Calculated properties

## TiN (Fm3̄m), V_Ti–S complex, S coordinated by 2 N
r²SCAN results
smallest ħω of the three localized S modes in a rigid host lattice: 36 meV
ħω_2 of S in the frozen host (ω1 ≤ ω2 ≤ ω3): 42 meV
energy of the highest of the three local vibrational modes of S in a frozen host lattice: 57 meV

## an O vacancy with added N near the interface of HfO2 on Si(001), 0.3 Å into the amorphous HfO2 from interface 1, the upper (001) face of Si against HfO2
r²SCAN results
remark: one site in one model; includes a wider rearrangement of the stack; the same calculation in HSE06 missed its lab check
energy of the +1/-1 charge transition level above the valence-band maximum of silicon: 0.33 eV

## hydroxylated monoclinic HfO₂(1̄11) with terminal and bridging OH densities of 2.3 and 2.3 nm⁻² respectively, band of the antisymmetric Hf-O stretch of OH bonded to two Hf (mixed with the skeletal bend at Hf bonded to seven O; one mode per cell) at the reacting site after the step O-H* + HfI4 → O-HfI3* + HI, simulation cell of 1.3 nm²
r2SCAN+rVV10 results
remark: the product may have lower forms
mean bond length ⟨r⟩ of the stretching bonds: 2.100 Å
longitudinal Cartesian force constant between the bonded atoms: 7.9 eV/Å²

## breakdown of AlH(CH₃)₂Cl already adsorbed on Al/Rh-terminated RhAl(110) into AlH(CH₃)Cl* and CH₃*
r2SCAN+rVV10//rev-vdW-DF2 results
remark: this method puts whole depositions too far uphill; a bond is so stretched that an adsorbate may be little more than its pieces
reaction energy with each species adsorbed separately: -0.22 eV

## Mo(NH₃)(PF₃)* → Mo(PF₃)* + NH₃* on the Mo/N-terminated β-Mo₂N(001) surface
harmonic transition-state theory on rev-vdW-DF2 results
remark: this method missed its lab check on barriers; the program warned about an electronic state
base-10 logarithm of the per-site reverse rate constant in s⁻¹ at 300 °C and unit coverages: 8.8

## WSi₂ (I4/mmm), vacancies created by randomly removing W atoms, W-site fraction 37%, overall site fraction 12.2/100, no phonons, direction-averaged
LDA + Kubo-Greenwood on PBEsol geometries results
remark: not checked against measurements; over 15% unsure, as the sampled cells differ; the true value may be far higher, owing to localization; the host has few or slow carriers, so it may be off severalfold; many defects may have changed form on relaxing; a cell changed shape, which a film might not allow
ρ0: 419 μΩ·cm
residual resistivity per unit defect concentration: 34 μΩ cm per % of sites

## AlMe3 adsorbed on fluorinated MgO(111), with 13.1 bridging F per nm², non-dissociative adsorption, θ = 1.09 nm⁻²
rev-vdW-DF2//r2SCAN+rVV10 results
remark: not checked against measurements; counts from the monomer, though the vapour can be largely dimers
adsorption energy, defined as E(adsorbate/surface) − E(surface) − E(free adsorbate): -0.35 eV

## O₂ on Cp-precovered Ru(0001) (1.9 Cp/nm²), A = 1.59 nm²
optB88-vdW//rev-vdW-DF2 results
remark: the same calculation in rev-vdW-DF2 missed its lab check on clean surfaces; an adsorbed state may be short-lived
energy of adsorption (negative = exothermic): -2.45 eV

## amorphous In-Ga-Zn oxide (In:Ga:Zn = 4:1:1), In atom (bonded to 6 O at 2.06 to 2.47 Å), defect-free, quenched sample 4
LAK on r2SCAN geometries results
remark: such values missed their lab check, which had only other elements; a learned potential made the glass
¹¹⁵In C_Q: 205 MHz

## FeSi2 (P4/mmm), randomly placed Fe vacancies, 6.2 per 100 lattice sites, or 19% of the Fe sites, atoms at rest, averaged over directions
PBEsol + Kubo-Greenwood results
remark: not checked against measurements; may be somewhat high, as the method gives the perfect crystal a resistivity too; the host has few or slow carriers, so it may be off severalfold
ρ0: 203 μΩ·cm
residual resistivity per unit defect concentration: 32 μΩ cm per % of sites

## gaseous In(OEt)⁺, doublet, cation of: ethoxoindium
ωB97X-D3(BJ) results
zero-point vibrational energy (ZPVE): 1.795 eV

## InGaZnO₄ with an amorphous structure, Ga atom (bonded to 4 O at 1.82 to 1.87 Å) (the higher in coupling of 2 such), pristine, quenched model 7
HSE06 on r2SCAN geometries results
remark: such values missed their lab check; a learned potential made the glass; the sign means little, as η is near 1
⁷¹Ga C_Q: 15.8 MHz

## (2×1)-reconstructed Si(100) with each dimer atom capped by a single H compared with amorphous SiO₂ bearing 4.1 OH/nm², initial uptake of (2,4-dimethylpentadienyl)(ethylcyclopentadienyl)ruthenium with no inhibitor, gas-phase precursor at a pressure of 10 Pa
transition-state theory on HSE06-D3(BJ)//r2SCAN+rVV10 (no better than guessing on published processes) results
remark: r2SCAN+rVV10 missed its lab check on sticking probabilities; first steps on ideal surfaces, not a film's selectivity; one patch of a glass that a learned potential made; the slab has a lower form; this approach missed its lab check on selectivity; uptake on SiO2 is rough
log10 of the uptake rate on H-terminated Si normalized to that on SiO₂ at 250 °C: -7.6
log10 of the uptake rate on H-terminated Si normalized to that on SiO₂ at 350 °C: -7.2

## sandwich of non-crystalline Al₂O₃ between TiN(001) slabs (oxygen content raised by 5.2 atoms per nm²), O atom (bonded to 3 Al at 1.76 to 2.13 Å; 3.8 Å into the amorphous Al2O3 from the electrode's outer plane) in a stack
r²SCAN results
remark: one small model of the interface; the stack has a lower, rebuilt form
q_Bader(O) in the ground state: -1.70 e
core-hole-induced increase in on-site electron occupation for bands within about 1 eV of EF: 0.00

## a-Si:H (10% H, H₁₂Si₁₀₈ cell), reaction Si-Si + H2O → Si-OH + H-Si of one molecule with one Si-Si bond, at one 2.45 Å bond picked for a low transition state, with the attacked Si bonded to 1 H and 3 Si, and the leaving Si to 4 Si at angles of 109°, 119° and 122° to the bond
PBE0-D3(BJ) on r2SCAN+rVV10 geometries results
remark: a learned potential made the glass
computed gamma-point energy gap of the simulation cell before exposure to the molecule: 2.33 eV
computed Γ-point band gap of the supercell in the pre-reaction complex: 2.31 eV
computed supercell bandgap at the Γ point in the transition state: 2.09 eV
computed zone-center band gap of the reacted supercell: 2.33 eV

## lone Zr atom on a free-standing graphene membrane with a divacancy, 4 of its perimeter carbon atoms being replaced by N
HSE06+rVV10 on r2SCAN+rVV10 geometries results
remark: the same calculation in r2SCAN+rVV10 missed its lab check
−ΔE_ads at the most stable site, relative to the free atom: 8.99 eV
transition-state energy for penetration relative to the free atom: -7.57 eV
energy of the lowest-energy site referenced to the adatom on the pristine sheet: -6.99 eV
transition-state energy for passing through the sheet, relative to an adatom on the pristine sheet: -5.57 eV

## methyl-terminated amorphous SiO₂ with residual OH (2.8 Si-CH₃ and 1.4 OH per nm²), a model of SiOCH, reaction O-H* + Ru(C6H6)(chd) → O-Ru(chd)(C6H6·H)* (Ru(C6H6)(chd) = (benzene)(1,3-cyclohexadiene)ruthenium), supercell area of 1.45 nm²
HSE06-D3(BJ)//r2SCAN+rVV10 results
remark: r2SCAN+rVV10 missed its lab check on barriers; a higher saddle may lie on the way; a lower path may exist; one patch of a glass that a learned potential made; the slab may have a lower form
activation energy Ea referenced to the adsorbed state: 1.75 eV
transition-state energy relative to the separated reactants: 0.85 eV

## one Cl atom filling a single Ti vacancy 1.3 Å beneath the Al-terminated (110) facet of Al₃Ti, Cl displaced from the lattice site after relaxation
RPBE on rescaled rev-vdW-DF2 geometries results
remark: the same calculation in rev-vdW-DF2 missed its lab check on pure metals; metastable, as the impurity lies lower away from the site
Cl_Ti defect formation energy with chemical potentials fixed by gas-phase HCl minus ½ H₂ for Cl and the elemental solid for Ti: 1.95 eV
ΔE_seg (this site minus the equivalent site at 4.0 Å depth): -1.54 eV

## bare RuAl(110) surface, N atom (bonded to 2 C and Zr; N-C 1.43 Å, N-Zr 2.08 Å) of intact adsorbed Zr(NMe2)4, θ = 1.00 nm⁻²
RPBE ΔSCF on r2SCAN+rVV10 geometries results
remark: its lab check passed, but had no case like this
EB(N 1s) (EF = 0, calibrated to one experimental line): 398.04 eV

## GaN, Niᵢ, charge +2, spin 1, about C3v symmetry, nucleus: N with 4 Ga at 2.01 to 2.06 Å and 1 Ni at 2.08 Å, 2.08 Å from the atom with the most spin, mean of 3 alike
HSE results
Np↑ − Np↓ in the atom's PAW sphere: 0.039 electrons

## ordered Ga₀.₁₂₅Al₀.₈₇₅N (Cm), Ru_Ga, ordered phase of the alloy
HSE results
zero-phonon line energy E_ZPL for capture of a hole by the defect with charge 0: 2.76 eV
relaxation energy for hole capture in charge state 0: 0.72 eV
mean phonon energy ħω for hole capture at q = 0: 83 meV
lower bound on the electron–phonon coupling strength (Huang–Rhys S) for hole capture at defect charge 0: 8.6
classical energy barrier for hole capture by multiphonon emission at charge 0: 1.45 eV
photoluminescence peak energy for radiative recombination of a valence-band hole with the defect in charge state 0: 2.04 eV

## MoSi2 (I4/mmm), free-standing 0.45 nm thick (110) film, 2 atomic layers, 300 K, current along [1-1-1]
RPBE on rescaled r2SCAN geometries results
remark: not checked against measurements
ballistic conductance per unit width for a Fermi level shift of -0.2 eV: 6.38 G₀/nm
ballistic conductance per unit width for a Fermi level shift of -0.1 eV: 5.39 G₀/nm
ballistic conductance per unit width for a Fermi level shift of +0.1 eV: 3.84 G₀/nm
ballistic conductance per unit width for a Fermi level shift of +0.2 eV: 4.04 G₀/nm

## amorphous In-Ga-Zn oxide (In:Ga:Zn = 3:1:1), O atom (bonded to 2 In and 2 Ga; 3.02 Å from the defect) at an O vacancy holding one H (charge -1; as H on metal; the missing O was bonded to 2 In and 2 Zn; nearest metals Ga at 1.6 Å, In at 1.6 Å, Zn at 2.1 Å, Ga at 3.2 Å and Zn at 3.4 Å)
r²SCAN results
remark: such values missed their lab check; a learned potential made the glass; it may ionize in a larger cell; metals trap two of the electrons, and in HSE06 such forms are almost never as stable as charge +1
electric quadrupole coupling constant C_Q of the O-17 nucleus: 3.55 MHz
electric field gradient asymmetry parameter: 0.79

## interstitial oxygen in amorphous indium gallium oxide (In:Ga = 1:2), at a site where it rests at charge 0 as a peroxide ion, with O bonded to Ga at 1.90 Å, Ga at 1.97 Å, and O bonded to In at 2.15 Å, In at 2.26 Å, Fermi level at the conduction band minimum, against ½O2
HSE06 (relaxed in HSE06) results
remark: a learned potential made the glass; not checked against measurements, and a related check on crystals missed; one site in one model
E_form, charge state 0: 1.13 eV
E_form, charge state -1: 0.16 eV
E_form, charge state -2: -1.45 eV